First-principles data

We ran r2SCAN + SOC on positive charge carriers (holes) in TlCdCl₃ in Pnma, No. 62 and found that its thermopower S with 1e+18 carriers/cm³ at 600 K is 657 uV/K, its thermopower S with 1e+19 carriers/cm³ at 600 K is 459 uV/K, its thermopower S with 1e+20 carriers/cm³ at 600 K is 260 uV/K and its thermopower S with 1e+21 carriers/cm³ at 600 K is 74 uV/K.